DFT results

crystal & space group & system & functional & electron affinity [eV] \\
\hline
Ba8O24Ti7Zr (100) & I4mm, No. 107 & terminated by ZrTi7O16 over Ba8O8, from the bulk band edges & hybrid DFT (HSE06) & 3.90 \\